Computed values

## CdCu2S2Se2Sn (C2, no. 5), interstitial Br
the study of a defect (r²SCAN, against HSE06's band edges) results
defect's formation energy in mid-gap, under the growth that favours it: 2.82 eV
interstitial's formation energy in mid-gap, from its element: 1.74 eV

## Cl8Mg3Tl2 (C2/m, no. 12)
r²SCAN+rVV10 results
volume: 26.8 Å³ per atom

## Al16O32Sn7V (Cm, no. 8)
HSE06 hybrid DFT results
computed band gap: 3.19 eV

## In3AlP4 (P-43m)
r2SCAN meta-GGA results
volume: 24.3 Å³ per atom